We ran PBEsol on AlN (space group P63mc) (wurtzite structure, under a constant hydrostatic pressure of 4 GPa, in tension along [0001], other stresses relaxed, stress and strain counted from the hydrostatic state) and found that its σ_true (tension, ε = 1%) is 3.20 GPa, its σ_true (tension, ε = 2.5%) is 8.26 GPa, its σ_true (tension, ε = 5%) is 17.0 GPa, its σ_true (tension, ε = 7.5%) is 25.6 GPa, its σ_true (tension, ε = 10%) is 33.4 GPa and its σ_true (tension, ε = 12.5%) is 40.0 GPa. We ran transition-state theory on optB88-vdW//r²SCAN+rVV10 on the reaction N-H* + Mo(MeCp)(CO)2(NO) → N-Mo(CO)2(NO)* + MeCpH (Mo(MeCp)(CO)2(NO) = dicarbonyl(methylcyclopentadienyl)(nitrosyl)molybdenum) at a full inhibitor layer of acetylacetone (enol) (bound by Hacac + NH2* → C5H7O2* + NH3; 3.4 per nm²) on amorphous Si₃N₄ surface with 4.3 NH₂ nm⁻² and 4.3 NH nm⁻² (1.16 nm² cell, gas at 10 Pa) (remark: not checked against measurements; from a constrained structure, not a true saddle; its edge-sharing tetrahedra may be unusually reactive; one patch of a glass that a learned potential made; the slab has a lower form; with estimated vibrations) and found that its log10 of the rate constant from the adsorbed state in s⁻¹ at 250 °C is -43.1. When the reactant complex of the gas-phase ligand exchange Ir(EtCp)(chd) + AlCl3 → Ir(chd)Cl + Al(EtCp)Cl2 (singlet; chd: 1,3-cyclohexadiene) is calculated with ωB97X-D3(BJ), the Al–C separation for the bond created by the reaction is 2.22 Å and the Mayer bond order of the Al–C bond formed in the reaction is 0.51. When the reactant complex of the gas-phase reaction Mo(MeCp)(CO)(NO) + Si(OH)2(OSiH3)2 → MoH(OSi(OH)(OSiH3)2)(MeCp)(CO)(NO) (singlet; second reactant: a molecular model of a geminal silanol; surface modeled: silica) is calculated with PW6B95-D3(BJ)//ωB97X-D3(BJ) (remark: not checked against measurements), the relative enthalpy at 298 K (vs. separated reactants) is -162.0 kJ/mol. We ran HSE06 on r²SCAN geometries on a hydroxyl's H at interstitial H (charge -1; with two electrons trapped on metals) in amorphous gallium zinc oxide with an atomic Ga:Zn ratio of 1:5 (remark: such values missed their lab check, which had only other elements; a learned potential made the glass; some sites may ionize in a larger cell; most sites include a lasting rearrangement of the glass; most sites are probably less stable than at charge +1) and found that its average absolute value of C_Q(²H) across 8 sites is 0.238 MHz, its minimum magnitude of the ²H quadrupolar coupling constant C_Q over 8 sites is 0.157 MHz, its largest absolute ²H quadrupole coupling constant C_Q among 8 sites is 0.289 MHz and its 1σ scatter of absolute ²H C_Q values over 8 sites is 0.042 MHz. When the surface reaction CC(O)O_ads → CO₂_ads + C_ads over Ru(101̄5) is calculated with rev-vdW-DF2 (remark: not checked against measurements), the surface reaction energy ΔE, each adsorbate in its own cell is 0.08 eV. When an O atom (bonded to 3 In and 1 Ga; 3.88 Å from the defect) at interstitial H (charge +1; as a hydroxyl; nearest metals Ga at 2.5 Å, Ga at 2.6 Å, In at 2.6 Å, In at 2.7 Å and In at 2.7 Å) in non-crystalline InGaZnO₄ formed by cooling at 3 kelvin per picosecond is calculated with LAK on r²SCAN geometries (remark: such values missed their lab check; a learned potential made the glass), the C_Q (e²qQ/h) of ¹⁷O is 4.13 MHz. We ran dielectric-dependent range-separated hybrid r²SCAN on a vacancy of As beside a vacancy of As in free-standing monolayer arsenene (buckled honeycomb) (remark: a lower state was found; a charge is only barely stable; such values missed their lab check) and found that its (+1/0) charge transition level above the VBM is 0.00 eV, its (+1/0) charge transition level below the CBM is 3.08 eV and its ε(+1/0) − E_vac is -6.29 eV. We ran r²SCAN+rVV10 on a surface Al atom (bonded to 3 O, and to N of the adsorbate; 0.3 Å above the adsorbate-free surface's top heavy atom; one of 3 alike) beside intact adsorbed Hf(NEtMe)4 on bare α-Al2O3(0001) (coverage 0.73 per nm²) and found that its Al-O bond length (min) is 1.71 Å, its largest bonded Al–O distance is 1.79 Å and its Al–N(ads) bond length is 1.89 Å. We ran RPBE on r²SCAN geometries on the inclusion of four hexagonally stacked layers on (111) in Pt (space group Fm-3m) (both faces together) (remark: not checked against measurements) and found that its fault energy per unit area is 590 mJ/m². When the reaction Ta(NH2)F5* → Ta(NH2)F4* + F* on N-terminated ε-TaN(10-11) is calculated with harmonic transition-state theory on RPBE//rev-vdW-DF2 (remark: the path may not begin at the reactant's pose; the saddle is mainly another motion than the bond's breaking), the log10 of the reverse rate coefficient in s⁻¹ per surface site at 300 °C, for unit coverages of the reacting species is -5.7. We ran RPBE//rev-vdW-DF2 on HCO* -> CH* + O* on δ-Ni₂Si(100) with Ni termination, in the b < a < c setting and found that its energy barrier for the surface reaction from the adsorbed initial state is 1.20 eV. When C on Si's site next to interstitial Cl in diamond cubic Si (space group Fd-3m) (charge +1, atom: C with 4 Si at 1.93 to 2.03 Å, part of the defect) is calculated with PBEsol ΔSCF on r²SCAN geometries (remark: such values missed their lab check; one k-point can split like atoms by about 0.3 eV), the C 1s core-level binding energy shift relative to substitutional C on the Si site in charge state 0 is 0.25 eV. We ran LC-ωPBE-D3(BJ)/SMD//B3LYP-D4 on the aqueous cleavage of the Si-O bond of Si(OSi(OH)3)2F-OSi(OH)3 (a cluster model of SiO2) by water (3 further explicit waters, in pure water, associative path) (remark: this method missed its lab check) and found that its ΔG_RC relative to isolated reactants (T = 25 °C) is -5.2 kJ/mol, its relative Gibbs energy of intermediate 1 (adduct, 25 °C, separated reactants = 0) is 47.2 kJ/mol, its ΔG of TS2 vs. separated reactants (H transfer, 25 °C) is 51.5 kJ/mol, its G_rel of intermediate 2 (adduct, 25 °C, reference: reactants at infinite separation) is 49.9 kJ/mol, its relative Gibbs energy of the third transition state (hydrogen transfer, 25 °C, separated reactants = 0) is 54.0 kJ/mol and its G_rel of the 3rd intermediate (adduct, T = 25 °C, zero at isolated reactants) is 50.7 kJ/mol. We ran binary-encounter-Bethe (BEB) theory on Hartree-Fock orbitals with an ωB97M-V threshold on gaseous YCl3(NHMe2) (name: trichloro(dimethylamine)yttrium) (remark: not checked against measurements; Hartree-Fock's electronic state may differ from DFT's) and found that its total electron impact ionisation cross-section at 100 eV is 19.8 Å², its total electron impact ionisation cross-section at 200 eV is 15.6 Å², its total electron impact ionisation cross-section at 500 eV is 9.08 Å² and its total electron impact ionisation cross-section at 1000 eV is 5.48 Å². We ran r²SCAN+rVV10 on aniline adsorbed on aminated m-HfO₂(001) with 3.8 bridging NH₂/nm² and 3.8 bridging OH/nm² (1.06 nm² cell) (remark: the slab has a lower form) and found that its adsorption-induced dipole moment per cell, positive if its positive end points away from the surface is 0.20 e Å, its ZPE correction to the adsorption energy is 0.07 eV and its harmonic-limit adsorption entropy at 250 °C, 1 bar is -184 J/(mol K). We ran RPBE on an interstitial H atom in cubic Cu (space group Fm3̄m) (remark: not checked against measurements) and found that its ΔE_f relative to the most stable H site is 0.00 eV. We ran B3LYP-D4/C-PCM with no outer waters on [Si(C₂H₃O₂)₂(OH)₂] in water (tetrahedral, singlet, ligand bound by 2 carboxyl O; ligand, in any protonation state: acetate) and found that its Si–O(carboxyl) distance is 1.667 Å and its Si–O(hydroxo) bond length is 1.612 Å. When a Zn atom (with a share of the trapped electrons; neighbours O at 1.95, 1.98 and 2.10 Å; nearest metal Zn at 2.51 Å; 1.63 Å from the defect) at an O vacancy (charge 0; the missing O was bonded to 2 In and 2 Zn; nearest metals Zn at 1.6 Å, In at 2.0 Å, Zn at 2.2 Å, In at 2.6 Å and Zn at 2.7 Å) in amorphous indium zinc oxide with an atomic In:Zn ratio of 1:3 is calculated with r2SCAN (remark: a learned potential made the glass; it may ionize in a larger cell), the gain ΔN_s in sphere-integrated s-state occupation, referenced to the same atom in the defect-free system is 0.06. We ran r2SCAN on Ge incorporated on the Zr sublattice in monoclinic ZrO₂ (charge -2, atom: O with 3 Zr at 2.10 to 2.16 Å and 1 Ge at 2.70 Å, 2.7 Å from the defect) and found that its ground-state q_Bader(O) is -1.32 e and its shift in the QTAIM atomic charge of O from its value in the defect-free crystal is 0.04 e. When CHNCH(a) → HCN(a) + CH(a), CoAl(110), Al/Co termination is calculated with rev-vdW-DF2, the C-N separation at the saddle point for the dissociating bond is 1.81 Å, the modulus of the imaginary harmonic frequency of the transition structure on a rigid slab is 423 cm⁻¹, the net adsorbate charge at the transition state from Bader analysis is -1.94 e and the ZPE correction to the forward barrier is -0.09 eV. We ran RPBE on CsCl-type RuGa (remark: not checked against measurements) and found that its S_F, summed over both spins is 51.8 Å⁻², its v_F (Fermi-surface average) is 6.25 ×10⁵ m/s and its density of states at the Fermi level is 0.997 states/(eV atom). We ran scalar-relativistic Hartree-Fock on a two-atom system of uncharged In and Te in free space (lowest electronic state found, head-on collision, by centre-of-mass energy) (remark: not checked against measurements) and found that its r_min at 1000 eV is 0.734 Å and its r_min at 3000 eV is 0.529 Å. When the reaction Ti(N(CH3)2)2NCl* → Ti(N(CH3)2)2Cl* + N* on N/Ti-terminated TiN(100) is calculated with r²SCAN+rVV10//rev-vdW-DF2 (remark: this method puts whole depositions too far uphill), the surface reaction energy ΔE, each adsorbate in its own cell is 3.07 eV.